Crystal & Case & Method & Remark & Result \\
\hline
Zn at the Mo(110)/TiN(111) coincidence interface with Ti-terminated TiN & one solute atom per 0.98 nm², with TiN strained 0.2% and -2.7% to fit a 14:13 surface-cell match at 0.8° rotation & r2SCAN meta-GGA & not checked against measurements; an idealized interface, with no sites tried inside the TiN & free-surface segregation energy of a substitutional solute in bulk molybdenum, segregated to the TiN fracture surface (negative if bound) -0.68 eV \\
nickel at the Σ3 (110) twist boundary in body-centered cubic molybdenum & solute coverage of one atom per 0.84 nm² & r2SCAN meta-GGA & not checked against measurements & E(solute at its most stable site on either fracture surface) − E(solute on a substitutional site in bulk Mo) -0.78 eV \\
Cr at the coincidence interface of Mo(110) with Si-terminated 3C-SiC(111) & one solute atom per 0.84 nm², matched at 6:5 surface cells, rotated by 19.5°, SiC strained by 2.3% and 0.2% & r2SCAN meta-GGA & not checked against measurements; an idealized interface, with no sites tried inside the SiC & free-surface segregation energy of a solute from a substitutional site in bulk Mo to the Mo fracture surface (negative if bound) -0.49 eV \\